First-principles data

With r2SCAN meta-GGA, we obtain for Cr2Ti4TaNbN8 (C2/m) a volume of 9.7 Å³ per atom.
Calculations on the (11-20) trigonal SrMgIrO6 surface (P312, #149) (5.2 Å thick film) with r2SCAN meta-GGA yield a work function of 6.05 eV.
Calculations on CdPb5S6 (C2/m) with PET-OMat-S (machine-learned potential) yield a transverse speed of sound in a polycrystal of 1.748 km/s and an elastic Debye temperature of 196.6 K.
Calculations on a neutral oxygen vacancy defect (site 3 of 4) in monoclinic BaThP2O8 (C2/c, #15) (supercell of 48 atoms) with DFT (PBEsol) (remark: doubtful: the cell isn't fully relaxed) yield a calculated widest gap near the Fermi level of 3.711 eV and a calculated gap between filled and empty levels of 3.711 eV.
Calculations on tetragonal UIrSi3 (I4mm, #107) with PBEsol+SOC (remark: doubtful) yield a density of states within about 0.4 eV of the Fermi level of 1.225 states/eV per atom, a largest spin moment on one atom of 1.422 μB and a largest orbital moment on one atom, in size of 1.854 μB.
Calculations on tetragonal Ta4In (I4/m, #87) with WC yield a density of states within about 0.2 eV of the Fermi level of 0.764 states/eV per atom.
With r²SCAN+rVV10, we obtain for tetragonal CaCo2N2 (I4/mcm, #140) a volume of 13.5 Å³ per atom.
Calculations on neutral titanium on the iridium site in cubic ScTiIrNi (F-43m, #216) (32-atom supercell, referenced to the pure elements) with DFT (PBEsol) yield a defect formation energy of 2.52 eV.